First-principles data

Task: estimate the r2SCAN+rVV10 result for the reaction Si3H8(g) → SiH(SiH3)2* + H* (dissociative adsorption) at the two atoms of one dimer (bare Ge and bare Ge) on otherwise H-covered Ge(001)-2×1 (2.56 nm² cell).
Answer: length of the new Si-Ge bond in the product 2.39 Å and length of the new H-Ge bond in the product 1.54 Å